DFT results

At the RPBE//r2SCAN+rVV10 level, the reaction O-H* + O-Si(SiCl3)Cl2* → (O)2Si(SiCl3)Cl* + HCl (later ligand exchange; following O-H* + Si2Cl6 → O-Si(SiCl3)Cl2* + HCl; the grafted Si is bonded to one O of the surface; SiCl3 = trichlorosilyl) on amorphous SiO2 surface with an OH density of 4.1 nm⁻² (periodic surface cell, 1.45 nm²) (remark: r2SCAN+rVV10 missed its lab check on barriers; may be largely strain; one patch of a glass that a learned potential made) shows an activation barrier of 1.63 eV and a reverse barrier (from the adsorbed products) of 1.31 eV.

According to HSE06-D3(BJ)//r2SCAN+rVV10, the reaction Si2H6(g) → Si2H5* + H* (dissociative adsorption) at the two atoms of one dimer (bare Si and bare Si) on 2×1-reconstructed Si(001), otherwise H-terminated (periodic surface cell, 2.36 nm²) (remark: r2SCAN+rVV10 missed its lab check on barriers) has an activation barrier (from the adsorbed state) of 0.16 eV, a transition-state energy (relative to the separated reactants) of -0.49 eV, a reverse barrier of 2.21 eV and an overall barrier (largest rise from any state to a later one) of 0.16 eV.